ordered RbGa$_{0.5}$Al$_{0.5}$Sn$_2$ [P2$_1$], (100) slab
functional: r²SCAN
vacuum work function: 2.50 eV

BaCu$_2$ [P6/mmm], (11$\bar{2}$2) slab
functional: r²SCAN
vacuum work function: 2.52 eV

K$_2$Zn$_2$As$_2$Br [I4/mmm], (105) slab
functional: r²SCAN
vacuum work function: 4.06 eV

Mg2TiB6 [Pbam], (021) surface
functional: r²SCAN
vacuum work function: 3.88 eV